At the transition-state theory on rev-vdW-DF2//r²SCAN+rVV10 level, the reaction Ru(EtCp)(dmpd) → C14H19Ru* + H* (by C-H scission; Ru(EtCp)(dmpd) = (2,4-dimethylpentadienyl)(ethylcyclopentadienyl)ruthenium) at a full inhibitor layer of pyridine (bound by pyridine → pyridine*; 2.5 per nm²), less one molecule per cell, on clean Ru(0001) surface (1.57 nm² periodic slab, gas held at 10 Pa) (remark: not checked against measurements; an unconfirmed saddle; with estimated vibrations) shows an Arrhenius activation energy E_a with the adsorbed state as initial state, T = 250 °C of 0.30 eV, a log10 of the forward rate constant from the adsorbed state (s⁻¹) at 250 °C of 10.2, a log10 of the back-reaction rate constant in s⁻¹ at 250 °C of 6.4 and a log10 of the reactive sticking probability at 250 °C of 0.0.

According to transition-state theory on r²SCAN+rVV10, the reaction WCl5 → WCl4* + Cl* at a full inhibitor layer of aniline (bound by aniline → C6H6N* + ½ H2; 2.0 per nm²) on clean W(110) surface (1.48 nm² periodic slab, gas held at 10 Pa) (remark: not checked against measurements; from a constrained structure, not a true saddle; the inhibitors move aside, over an unknown barrier; with estimated vibrations) has an Arrhenius activation energy E_a with the adsorbed state as initial state, T = 400 °C of 0.72 eV, a log10 A (s⁻¹), reaction from the adsorbed state, 400 °C of 13.2, a log10 of the forward rate constant from the adsorbed state (s⁻¹) at 400 °C of 7.8, a log10 of the back-reaction rate constant in s⁻¹ at 400 °C of 5.6 and a log10 of forward reaction events per site per second at 400 °C, disregarding the reverse reaction of 4.0.

According to transition-state theory on r²SCAN+rVV10, the reaction [CH3O3S]* + HfCl4 → Cl* + [CH3O3S]HfCl3 at a full inhibitor layer of methanesulfonic acid (bound by MeSO3H + OH* → CH3SO3* + H2O; 3.4 per nm²) on a-SiO2 slab with 4.1 surface OH per nm² (1.45 nm² periodic slab, gas held at 10 Pa) (remark: not checked against measurements; one patch of a glass that a learned potential made; the slab has a lower form; with estimated vibrations) has an Arrhenius activation energy E_a with the adsorbed state as initial state, T = 250 °C of 1.38 eV, a log10 A (s⁻¹), reaction from the adsorbed state, 250 °C of 13.1, a log10 of the forward rate constant from the adsorbed state (s⁻¹) at 250 °C of -0.2, a log10 of the back-reaction rate constant in s⁻¹ at 250 °C of 4.6, a k_B T² d ln k_des/dT for the gaseous product at 250 °C of 1.21 eV and a log10 of the pre-exponential of the product desorption step in s⁻¹ at 250 °C of 20.3.

According to transition-state theory on optB88-vdW//r²SCAN+rVV10, the reaction O-H* + HfI4 → O-HfI3* + HI at a full inhibitor layer of trimethoxy(propyl)silane (bound by Si(nPr)(OMe)3 + H* → SiC5H13O2* + CH4O; 2.5 per nm²), less one molecule per cell, on a-HfO2 slab with 6.7 surface OH per nm² (1.19 nm² periodic slab, gas held at 10 Pa) (remark: not checked against measurements; from a constrained structure, not a true saddle; one patch of a glass that a learned potential made; the constraint may raise the top; the true top may be higher; with estimated vibrations) has an Arrhenius activation energy E_a with the adsorbed state as initial state, T = 250 °C of 1.06 eV, a log10 of the forward rate constant from the adsorbed state (s⁻¹) at 250 °C of 2.9 and a log10 of the reactive sticking probability at 250 °C of -1.1.

According to transition-state theory on optB88-vdW//r²SCAN+rVV10, the reaction Ru(chd)(CO)3 → RuC9H8O3(NH2)* (in which the surface's Si-N bond parts, with what it took from the surface in brackets; Ru(chd)(CO)3 = tricarbonyl(1,3-cyclohexadiene)ruthenium) at a full inhibitor layer of acetic acid (bound by AcOH + NH2* → C2H3O2* + NH3; 4.3 per nm²), less one molecule per cell, on amorphous Si3N4 surface with 4.3 NH2 nm⁻² and 4.3 NH nm⁻² (1.16 nm² periodic slab, gas held at 10 Pa) (remark: not checked against measurements; its edge-sharing tetrahedra may be unusually reactive; one patch of a glass that a learned potential made; the slab has a lower form; with estimated vibrations) has an Arrhenius activation energy E_a with the adsorbed state as initial state, T = 250 °C of 1.45 eV, a log10 of the forward rate constant from the adsorbed state (s⁻¹) at 250 °C of -3.1, a log10 of the back-reaction rate constant in s⁻¹ at 250 °C of -1.2 and a log10 of forward reaction events per site per second at 250 °C, disregarding the reverse reaction of -8.7.

According to transition-state theory on rev-vdW-DF2//r²SCAN+rVV10, the reaction Cl* + BuSH → SBu* + HCl (BuSH = butanethiol) on Cu(100), with half a layer of Cl in fourfold hollows (c(2×2)) (1.01 nm² periodic slab, gas held at 10 Pa) (remark: this method missed its lab check on sticking probabilities) has an Arrhenius activation energy E_a with the adsorbed state as initial state, T = 250 °C of 1.09 eV, a log10 of the forward rate constant from the adsorbed state (s⁻¹) at 250 °C of 0.5, a log10 of the back-reaction rate constant in s⁻¹ at 250 °C of 3.2 and a log10 of the reactive sticking probability at 250 °C of -13.3.